Calculated properties

compound	space group	method	remark	net spin moment [μB/atom]
Eu3SiO	Pm-3m	r2SCAN meta-GGA	-	4.2
barium protactinium niobium oxide (BaPaNbO₆)	P6₃22	r2SCAN meta-GGA	-	0.0
LaPt5	P6/mmm	r2SCAN meta-GGA	-	0.0
La2CrOsO6	P21/c	r2SCAN meta-GGA	-	0.2
nickel palladium chloride (Ni₂PdCl₆)	P3̄m1	r2SCAN meta-GGA	the magnetic order is undecided	0.0
CuO	I4/mmm	DFT (PBE)	-	0.0
BiAlO3	R3m	r2SCAN meta-GGA	-	0.0
Ni7Cu3Te2	P-4m2	DFT (PBE)	-	0.0
SrHg₅In intermetallic	I4̄m2	r2SCAN meta-GGA	-	0.0
titanium ruthenium phosphide (Ti₂RuP₃)	R3̄c	r2SCAN meta-GGA	-	0.0
sodium silver oxide (Na₂Ag₂O₃)	C2/m	r2SCAN meta-GGA	-	0.0
Mn4WN5	P63/mmc	r2SCAN meta-GGA	-	0.0
barium mercury oxide (BaHgO₂)	P6₃/mmc	r2SCAN meta-GGA	-	0.0
GdHg₂Tl intermetallic	Fm3̄m	r2SCAN meta-GGA	-	0.0
strontium nickel fluoride (SrNi₂F₆)	I4̄2m	r²SCAN+U	-	0.0
KNO	C2/m	r²SCANh	-	0.0
SmZn₅ intermetallic	P6/mmm	DFT (PBE)	4f moments left out	0.0
rubidium magnesium chromium fluoride (Rb₂MgCrF₆)	Cmmm	r²SCAN+U	-	0.0
calcium lanthanum vanadium oxide (CaLa₃V₄O₁₂)	P4̄2m	r2SCAN meta-GGA	-	0.0
cesium gold indium bromide (Cs₂AuInBr₆)	Fm3̄m	r²SCAN+rVV10	-	0.0
silver rhodium titanium sulfide (AgRhTiS₄)	Imma	r2SCAN meta-GGA	-	0.0
KNaAs2Te2O12	P-3	r²SCAN+rVV10	-	0.0
ordered Cs₀.₅Li₀.₅Br	P4/nmm	r²SCAN+rVV10	-	0.0
lithium barium titanium oxide (Li₂BaTiO₄)	I4̄2m	r2SCAN meta-GGA	-	0.0
Hf3Ta2	R-3m	r2SCAN meta-GGA	-	0.0
Cs2BaW2O8	R-3m	r2SCAN meta-GGA	-	0.0
cesium cobalt oxide (CsCoO₂)	Fd3̄m	r2SCAN meta-GGA	the magnetic order is undecided	0.2
cesium copper gold sulfide (CsCuAu₂S₂)	Cmcm	r²SCAN+rVV10	-	0.0
lanthanum nickel germanide (LaNi₂Ge)	P6₃/mmc	r2SCAN meta-GGA	-	0.0
Ca2NiH6	Fm-3m	r2SCAN meta-GGA	-	0.0
sodium thorium nitride (Na₂ThN₂)	P3̄m1	r2SCAN meta-GGA	-	0.0
YFe2Br	P-3m1	r²SCAN+rVV10	the magnetic order is undecided	1.1